Computed values

PbCoCu2O4 (space group P4/mmm) / GGA-PBEsol / compression modulus 92 GPa